Computed values

Within r2SCAN+SOC, the (11-20) surface plane of BiInAg2Li4 (space group R3m) (11.6 Å thin film) is found to have a calculated band gap of 0.00 eV.
Within rev-vdW-DF2, CdGeHf2Cl12 (space group R-3m) is found to have a V/N of 34.7 Å³/atom.
SnHfS4 (space group Imma) was studied in PBEsol, where its calculated band gap equals 0.25 eV.
A freestanding sheet of tetradymite-type Sb2SeTe2 (3 ML) was studied in r2SCAN, where its electron affinity (EA) equals 4.30 eV.
Within PBEsol, AgLi3C2O6 (space group P1) is found to have a CBM effective mass of 1.17 m_0.
Within LDA, germanium incorporated on the aluminum sublattice (site 3 of 4) in Al4TeSeS2 (space group P3m1) (substitution level 1/16) (remark: doubtful: it includes the strain energy of another functional's geometry) is found to have a ΔE_sub of 1.03 eV.
The (111) surface plane of Cu3Au-type Cu3Pt (8.6 Å thin film) was studied in PBEsol (remark: doubtful: it includes the strain energy of another functional's geometry), where its specific surface energy equals 1.73 J/m².
Within PBE, the (10-10) surface of Ta2WN3 (space group P-62m) (4.5 Å film) (remark: doubtful: it includes the strain energy of another functional's geometry) is found to have a specific surface energy of 2.87 J/m².
Sr2Al3InS8 (space group Pm) was studied in PET-OMat-S+D3(BJ) (machine-learned potential), where its E_form equals -1.46 eV/atom.
Within SCAN, chlorine incorporated on the nitrogen sublattice in Ti3CN2 (space group P-3m1) (substitution level 1/8) is found to have a density of electronic states g(E) within roughly 0.4 eV on either side of the Fermi level of 0.362 states/eV per atom.
Within PBE+D3(BJ), the (100) surface plane of argutite (GeO2) (9.0 Å thin film) is found to have an ionization potential of 8.38 eV.
A neutral tin monovacancy in SnSi2 (space group I4/mmm) (Sn-rich case, periodic cell with 27 atoms) was studied in PBEsol, where its formation enthalpy equals 0.97 eV.
Within PBE, In8AuCuMn2 (space group P422) (remark: not the ground state) is found to have a calculated band gap of 0.00 eV.
Within PBEsol, cadmium incorporated on the gallium sublattice (site 1 of 2) in defect chalcopyrite Ga2HgTe4 (space group I-4) (substitution level 1/10) is found to have a calculated widest band gap in the vicinity of the Fermi level of 0.734 eV and a calculated E_gap (HOMO-LUMO) of 0.000 eV.
Within PBE+D3(BJ), neutral antisite selenium on the gold sublattice (2-fold site) in β-AuSe (space group C2/m) (36 atoms per supercell) is found to have a density of electronic states g(E) within roughly 0.4 eV on either side of the Fermi level of 0.215 states/eV per atom.
The (100) surface of GaBi (space group P4/nmm) (9.3 Å film) was studied in MS2, where its work function equals 4.12 eV.
Within PBE, PtIrO4 (space group P-3m1) is found to have a density of electronic states g(E) within roughly 0.4 eV on either side of the Fermi level of 0.385 states/eV per atom.
Ti4PbSrBa2O12 (space group Cm) was studied in MACE-MPA-0 (machine-learned potential), where its V/N equals 13.1 Å³/atom.
As measured, AlBiO3 (R3c) has a = 5.375, c = 13.393 Å (trigonal). Within PBEsol, rhombohedral AlBiO3 (space group R3c) is found to have a lattice constant a of 5.363 Å and a lattice parameter c of 13.25 Å.
A neutral scandium monovacancy (site 2 of 3) in Sc5YN6 (space group P-3m1) (36-atom supercell, elemental reference states) was studied in LDA, where its formation enthalpy equals 10.21 eV.
Within LDA, a freestanding sheet of Ga4TeSeS2 (remark: doubtful: it includes the strain energy of another functional's geometry) is found to have a mixing energy relative to isostructural Ga2SeS and Ga2TeS sheets of -0.013 meV/atom.
Within PET-MAD-S 1.6 (machine-learned potential), RuIrZnSn (space group P4mm) is found to have a Voigt–Reuss–Hill shear modulus of 87.79 GPa, a modulus of elasticity (Hill average) of 228.5 GPa, a single-crystal elastic constant C11 of 296.8 GPa, a single-crystal elastic constant C12 of 140.0 GPa, a single-crystal elastic constant C13 of 134.5 GPa and a single-crystal elastic constant C33 of 314.2 GPa.
As measured, Al0.5In0.5N (alloy, wurtzite, P63mc) has an optical gap of 2.56 eV (film, sputtered on sapphire, degenerate n-type 10^20-10^21 cm-3, Burstein-Moss shifted). Within HSE06@PBE, AlInN2 (space group Pna21) is found to have a calculated band gap of 2.74 eV.
Boron incorporated on the carbon sublattice (site 2 of 3) in SnC (space group P63mc) (substitution level 1/24) was studied in PBE (remark: doubtful: it includes the strain energy of another functional's geometry), where its ΔE_sub equals 0.03 eV.